Calculated properties

## C10H10I4N2Pt [C2/m]
HISS results
CBM effective mass: 3.02 m_e